First-principles data

With transition-state theory on r²SCAN+rVV10, we obtain for the reaction B-O + NH3 → B-NH2 + H-O of one molecule with one B-O bond in B/P co-doped amorphous silica (3 B and 2 P per 14 Si, Si28B6P4O75 supercell) (at a representative 1.37 Å B–O bond, attacked B coordinated by 3 O, leaving O by 1 B and 1 Si, B–O–Si angle 138°) (remark: not checked against measurements; the glass is a bond-switching model; no tunnelling or back reaction) a log10 of the prefactor in s⁻¹ (including the zero-point term, 900 °C) of 14.0.

With transition-state theory on r²SCAN+rVV10, we obtain for the reaction Si-N + H2O → Si-OH + H-N of one molecule with one Si-N bond in a-SiCN:H with 39 at.% H (modeled as Si36N22C28H54) (single site chosen for a low-energy product: bond length 1.79 Å, Si under attack bound to 4 N, departing N bound to 3 Si with angles of 112° and 127° to that bond) (remark: not checked against measurements; the glass is a bond-switching model; no tunnelling or back reaction) a log10 of the prefactor in s⁻¹ (including the zero-point term, 25 °C) of 14.2, a log10 of the rate constant in s⁻¹ (once the molecule is beside the bond, 400 °C) of 5.5, a log10 of the rate per bond in s⁻¹ (in equilibrium with the gas at 1 bar, 400 °C) of -11.7, a log10 of the prefactor in s⁻¹ (including the zero-point term, 400 °C) of 13.6, a log10 of the rate constant in s⁻¹ (once the molecule is beside the bond, 900 °C) of 8.8 and a log10 of the rate per bond in s⁻¹ (in equilibrium with the gas at 1 bar, 900 °C) of -4.6.

Calculations on the reaction Si-O + CH3OH → Si-OCH3 + H-O of one molecule with one Si-O bond in amorphous SiO2 (at one 1.62 Å bond picked as typical, with the attacked Si bonded to 4 O, and the leaving O to 2 Si at an angle of 142° to the bond) with transition-state theory on r²SCAN+rVV10 (remark: not checked against measurements; a learned potential made the glass; no tunnelling or back reaction) yield a log10 of the prefactor in s⁻¹ (including the zero-point term, 900 °C) of 12.2.

With transition-state theory on r²SCAN+rVV10, we obtain for the reaction Ge-O + H2O → Ge-OH + H-O of one molecule with one Ge-O bond in GeO2 with an amorphous structure (attack on the Ge of one GeO4 unit, at a 1.77 Å bond selected for a low-lying TS and product, leaving O shared by 2 Ge at an angle of 114°) (remark: not checked against measurements; a learned potential made the glass; no tunnelling or back reaction) a log10 of the prefactor in s⁻¹ (including the zero-point term, 900 °C) of 13.8.

With transition-state theory on r²SCAN+rVV10, we obtain for the reaction Si-O + HF → Si-F + H-O of one molecule with one Si-O bond in Si30C10O55H30 supercell representing OSG (SiCOH) with 1 terminal methyl per 3 Si (one representative site, d(Si–O) = 1.62 Å, ∠Si–O–Si = 132°, attacked Si bound to 4 O, leaving O to 2 Si) (remark: not checked against measurements; the glass is a bond-switching model; the highest of 2 saddles; no tunnelling or back reaction) a log10 of the prefactor in s⁻¹ (including the zero-point term, 900 °C) of 11.7.

With transition-state theory on r²SCAN+rVV10, we obtain for the reaction P=O + HF → P(F)-OH of one molecule with one P=O bond in phosphosilicate glass (PSG) with P:Si = 1:8 (Si32P4O74 model) (one site chosen for a low-lying TS, bond length 1.45 Å, attacked P neighbors: 4 O, double-bond O neighbors: 1 P) (remark: not checked against measurements; the glass is a bond-switching model; other bonds change too; the highest of 2 saddles; rough, as the saddle's unstable mode wasn't resolved; no tunnelling or back reaction) a log10 of the prefactor in s⁻¹ (including the zero-point term, 25 °C) of 11.8, a log10 of the rate constant in s⁻¹ (once the molecule is beside the bond, 400 °C) of 7.6, a log10 of the rate per bond in s⁻¹ (in equilibrium with the gas at 1 bar, 400 °C) of 4.7, a log10 of the prefactor in s⁻¹ (including the zero-point term, 400 °C) of 12.3, a log10 of the rate constant in s⁻¹ (once the molecule is beside the bond, 900 °C) of 9.8 and a log10 of the rate per bond in s⁻¹ (in equilibrium with the gas at 1 bar, 900 °C) of 4.9.

Calculations on the reaction B-O + H2O → B-OH + H-O of one molecule with one B-O bond in Si30B8O72 glass (a borosilicate with cation ratio B:Si = 4:15) (at a representative 1.37 Å B–O bond, attacked B coordinated by 3 O, leaving O by 1 B and 1 Si, B–O–Si angle 130°) with transition-state theory on r²SCAN+rVV10 (remark: not checked against measurements; the glass is a bond-switching model; other bonds change too; no tunnelling or back reaction) yield a log10 of the prefactor in s⁻¹ (including the zero-point term, 900 °C) of 13.3.

Calculations on the reaction Si-O + NH3 → Si-NH2 + H-O of one molecule with one Si-O bond in amorphous Si36F8O68 representing fluorosilicate glass (SiOF) with 7 at.% F (attack on the Si of one SiO4 unit, at a 1.63 Å bond selected for a low-lying TS and product, leaving O shared by 2 Si at an angle of 123°) with transition-state theory on r²SCAN+rVV10 (remark: not checked against measurements; the glass is a bond-switching model; other bonds change too; includes the molecule's move from another atom, where it may react more easily; no tunnelling or back reaction) yield a log10 of the prefactor in s⁻¹ (including the zero-point term, 25 °C) of 13.8, a log10 of the rate constant in s⁻¹ (once the molecule is beside the bond, 400 °C) of 6.7, a log10 of the prefactor in s⁻¹ (including the zero-point term, 400 °C) of 13.1, a log10 of the rate constant in s⁻¹ (once the molecule is beside the bond, 900 °C) of 9.2 and a log10 of the prefactor in s⁻¹ (including the zero-point term, 900 °C) of 12.9.

Calculations on the reaction Si-CH3 + H2S → Si-SH + CH4 of one molecule with one Si-CH3 bond in organosilica glass (SiCOH) with Si:CH3 = 3:2 (model composition Si27C18O45H54) (single site chosen for a low-energy transition state: bond length 1.84 Å, Si under attack with 3 O and 1 C neighbors, departing C with 3 H and 1 Si neighbors and angles to the bond of 109°, 112° and 112°) with transition-state theory on r²SCAN+rVV10 (remark: not checked against measurements; the glass is a bond-switching model; no tunnelling or back reaction) yield a log10 of the prefactor in s⁻¹ (including the zero-point term, 900 °C) of 11.9.

Calculations on the reaction Si-C + NH3 → Si-NH2 + H-C of one molecule with one Si-C bond in amorphous organosilica (SiCOH) with a quarter of its siloxane linkages replaced by Si-CH2-Si (represented by Si32C16O48H32) (at a typical Si–C linkage of 1.87 Å, target Si bonded to 2 O and 2 C, leaving C to 2 H and 2 Si, with Si–C–X angles of 109°, 110° and 111°) with transition-state theory on r²SCAN+rVV10 (remark: not checked against measurements; the glass is a bond-switching model; no tunnelling or back reaction) yield a log10 of the prefactor in s⁻¹ (including the zero-point term, 25 °C) of 12.1, a log10 of the rate constant in s⁻¹ (once the molecule is beside the bond, 400 °C) of -9.1, a log10 of the rate per bond in s⁻¹ (in equilibrium with the gas at 1 bar, 400 °C) of -11.5, a log10 of the prefactor in s⁻¹ (including the zero-point term, 400 °C) of 10.9, a log10 of the rate constant in s⁻¹ (once the molecule is beside the bond, 900 °C) of -1.0 and a log10 of the rate per bond in s⁻¹ (in equilibrium with the gas at 1 bar, 900 °C) of -4.2.

With transition-state theory on r²SCAN+rVV10, we obtain for the reaction Si-O + HF → Si-F + H-O of one molecule with one Si-O bond in amorphous Si4O5N2 (at one 1.61 Å bond picked as typical, with the attacked Si bonded to 2 O and 2 N, and the leaving O to 2 Si at an angle of 167° to the bond) (remark: not checked against measurements; a learned potential made the glass; other bonds change too; a higher saddle may lie on the way; no tunnelling or back reaction) a log10 of the prefactor in s⁻¹ (including the zero-point term, 25 °C) of 12.8, a log10 of the rate constant in s⁻¹ (once the molecule is beside the bond, 400 °C) of 1.5, a log10 of the rate per bond in s⁻¹ (in equilibrium with the gas at 1 bar, 400 °C) of -2.6, a log10 of the prefactor in s⁻¹ (including the zero-point term, 400 °C) of 12.5, a log10 of the rate constant in s⁻¹ (once the molecule is beside the bond, 900 °C) of 6.1 and a log10 of the rate per bond in s⁻¹ (in equilibrium with the gas at 1 bar, 900 °C) of 0.8.

With transition-state theory on r²SCAN+rVV10, we obtain for the reaction Si-N + HF → Si-F + H-N of one molecule with one Si-N bond in amorphous SiBCN with 8 at.% H (Si28B24N54C8H10 model) (one bond chosen as representative, 1.78 Å long, coordination 4 N at the attacked Si and 3 Si at the leaving N, angles to the bond at that N 111° and 122°) (remark: not checked against measurements; the glass is a bond-switching model; no tunnelling or back reaction) a log10 of the prefactor in s⁻¹ (including the zero-point term, 25 °C) of 13.3, a log10 of the prefactor in s⁻¹ (including the zero-point term, 400 °C) of 13.0 and a log10 of the prefactor in s⁻¹ (including the zero-point term, 900 °C) of 12.9.

Calculations on the reaction Si-O + H2O → Si-OH + H-O of one molecule with one Si-O bond in amorphous SiOCN with 11% H (modelled as Si40O40N18C10H14) (at one 1.62 Å bond picked as typical, with the attacked Si bonded to 3 O and 1 N, and the leaving O to 2 Si at an angle of 120° to the bond) with transition-state theory on r²SCAN+rVV10 (remark: not checked against measurements; the glass is a bond-switching model; the attacked bond doesn't fully break; no tunnelling or back reaction) yield a log10 of the prefactor in s⁻¹ (including the zero-point term, 25 °C) of 13.0, a log10 of the rate constant in s⁻¹ (once the molecule is beside the bond, 400 °C) of -4.8, a log10 of the rate per bond in s⁻¹ (in equilibrium with the gas at 1 bar, 400 °C) of -7.5, a log10 of the prefactor in s⁻¹ (including the zero-point term, 400 °C) of 12.1, a log10 of the rate constant in s⁻¹ (once the molecule is beside the bond, 900 °C) of 2.1 and a log10 of the rate per bond in s⁻¹ (in equilibrium with the gas at 1 bar, 900 °C) of -2.2.

Calculations on the reaction Si-CH3 + HCl → Si-Cl + CH4 of one molecule with one Si-CH3 bond in organosilicate glass (SiCOH) with one methyl group to each Si (modelled as Si22C22O33H66) (at one 1.84 Å bond picked for a low transition state, with the attacked Si bonded to 3 O and 1 C, and the leaving C to 3 H and 1 Si at angles of 111°, 111° and 112° to the bond) with transition-state theory on r²SCAN+rVV10 (remark: not checked against measurements; the glass is a bond-switching model; no tunnelling or back reaction) yield a log10 of the prefactor in s⁻¹ (including the zero-point term, 900 °C) of 12.1.

With transition-state theory on r²SCAN+rVV10, we obtain for the reaction Si-N + H2 → Si-H + H-N of one molecule with one Si-N bond in amorphous Si44N62H26 (a model of SiN:H at 20 at.% H concentration) (breaking one 1.75 Å bond, chosen for its low saddle-point energy, between an attacked Si with 4 N ligands and a leaving N linking 3 Si at 116° and 133° to the bond) (remark: not checked against measurements; the glass is a bond-switching model; other bonds change too; the attacked bond doesn't fully break; no tunnelling or back reaction) a log10 of the prefactor in s⁻¹ (including the zero-point term, 25 °C) of 12.4, a log10 of the rate constant in s⁻¹ (once the molecule is beside the bond, 400 °C) of 3.4, a log10 of the rate per bond in s⁻¹ (in equilibrium with the gas at 1 bar, 400 °C) of -3.1, a log10 of the prefactor in s⁻¹ (including the zero-point term, 400 °C) of 12.2, a log10 of the rate constant in s⁻¹ (once the molecule is beside the bond, 900 °C) of 6.9 and a log10 of the rate per bond in s⁻¹ (in equilibrium with the gas at 1 bar, 900 °C) of 1.0.

With transition-state theory on r²SCAN+rVV10, we obtain for the reaction Si-N + H2O → Si-OH + H-N of one molecule with one Si-N bond in Si2N2O with an amorphous structure (for one 1.87 Å Si–N linkage singled out for a low-lying reaction product, its attacked Si joined to 1 O and 3 N and its outgoing N bridging 3 Si at 89° and 153° to the linkage) (remark: not checked against measurements; a learned potential made the glass; the highest of 2 saddles; a higher saddle may lie on the way; no tunnelling or back reaction) a log10 of the prefactor in s⁻¹ (including the zero-point term, 900 °C) of 12.1.

With transition-state theory on r²SCAN+rVV10, we obtain for the reaction Si-Si + HCl → Si-Cl + H-Si of one molecule with one Si-Si bond in hydrogenated amorphous SiC with 42 atomic percent hydrogen (simulated as Si40C44H60) (one 2.4 Å bond screened for low saddle-point energy, nearest neighbours 3 C plus 1 Si for the attacked Si and 3 C plus 1 Si for the leaving Si, whose remaining bonds lie 96°, 101° and 118° from this one) (remark: not checked against measurements; the glass is a bond-switching model; no tunnelling or back reaction) a log10 of the prefactor in s⁻¹ (including the zero-point term, 900 °C) of 12.6.

Calculations on the reaction Si-O + HF → Si-F + H-O of one molecule with one Si-O bond in amorphous silicon oxycarbide with 9% C and no H (modelled as Si42C10O64) (at one 1.61 Å bond picked as typical, with the attacked Si bonded to 4 O, and the leaving O to 2 Si at an angle of 122° to the bond) with transition-state theory on r²SCAN+rVV10 (remark: not checked against measurements; the glass is a bond-switching model; the attacked bond doesn't fully break; no tunnelling or back reaction) yield a log10 of the prefactor in s⁻¹ (including the zero-point term, 900 °C) of 12.2.

Calculations on the reaction Hf-N + NH3 → Hf-NH2 + H-N of one molecule with one Hf-N bond in Hf2Si2O5N2 with an amorphous structure (for one 2.06 Å bond picked to give a low-energy transition state, where N bonded to 4 Hf (at 94°, 103° and 136° to the bond) is displaced from Hf bonded to 3 O and 2 N) with transition-state theory on r²SCAN+rVV10 (remark: not checked against measurements; a learned potential made the glass; other bonds change too; the attacked bond doesn't fully break; no tunnelling or back reaction) yield a log10 of the prefactor in s⁻¹ (including the zero-point term, 25 °C) of 15.3, a log10 of the prefactor in s⁻¹ (including the zero-point term, 400 °C) of 13.9 and a log10 of the prefactor in s⁻¹ (including the zero-point term, 900 °C) of 13.6.

Calculations on the reaction B-N + NH3 → B-NH2 + H-N of one molecule with one B-N bond in amorphous sp² network of BN (breaking one 1.48 Å bond, chosen for its low saddle-point energy, between an attacked B with 3 N ligands and a leaving N linking 3 B at 102° and 143° to the bond) with transition-state theory on r²SCAN+rVV10 (remark: not checked against measurements; the glass is a bond-switching model; the highest of 2 saddles; rough, as the saddle's unstable mode wasn't resolved; no tunnelling or back reaction) yield a log10 of the prefactor in s⁻¹ (including the zero-point term, 25 °C) of 13.5, a log10 of the rate constant in s⁻¹ (once the molecule is beside the bond, 400 °C) of 11.6, a log10 of the rate per bond in s⁻¹ (in equilibrium with the gas at 1 bar, 400 °C) of 11.5, a log10 of the prefactor in s⁻¹ (including the zero-point term, 400 °C) of 13.3, a log10 of the rate constant in s⁻¹ (once the molecule is beside the bond, 900 °C) of 12.3 and a log10 of the rate per bond in s⁻¹ (in equilibrium with the gas at 1 bar, 900 °C) of 9.1.

With transition-state theory on r²SCAN+rVV10, we obtain for the reaction Si-O + H2O → Si-OH + H-O of one molecule with one Si-O bond in amorphous SiO2 (OH/Si = 1/6, modeled as Si36O75H6) (one representative site, d(Si–O) = 1.61 Å, ∠Si–O–Si = 171°, attacked Si bound to 4 O, leaving O to 2 Si) (remark: not checked against measurements; the glass is a bond-switching model; rough, as the saddle's unstable mode wasn't resolved; no tunnelling or back reaction) a log10 of the prefactor in s⁻¹ (including the zero-point term, 900 °C) of 12.4.

Calculations on the reaction Si-H + HF → Si-F + H2 of one molecule with one Si-H bond in silicon-rich a-SiN:H ([H] = 13 at.%, cell composition Si52N56H16) (at one 1.49 Å bond picked for a low transition state, with the attacked Si bonded to 1 H, 2 N and 1 Si, and the leaving H to 1 Si) with transition-state theory on r²SCAN+rVV10 (remark: not checked against measurements; the glass is a bond-switching model; no tunnelling or back reaction) yield a log10 of the prefactor in s⁻¹ (including the zero-point term, 25 °C) of 13.6, a log10 of the rate constant in s⁻¹ (once the molecule is beside the bond, 400 °C) of 4.6, a log10 of the rate per bond in s⁻¹ (in equilibrium with the gas at 1 bar, 400 °C) of 2.2, a log10 of the prefactor in s⁻¹ (including the zero-point term, 400 °C) of 12.8, a log10 of the rate constant in s⁻¹ (once the molecule is beside the bond, 900 °C) of 7.9 and a log10 of the rate per bond in s⁻¹ (in equilibrium with the gas at 1 bar, 900 °C) of 3.8.